Calculated properties

YPtInAl4 [P4/mmm] | DFT (PBEsol) | resistivity ρ at 300 K: 17.9 μΩ·cm